Simulation summary

tetragonal La2Rh2Pd2BiSbAs2 [P4mm], 1:1 superlattice; LDA; DOS within ~0.4 eV of E_F 0.466 states/eV per atom
trigonal Nb4P2BN [P-3m1], 1:1 superlattice; rSCAN; DOS within ~0.4 eV of E_F 0.383 states/eV per atom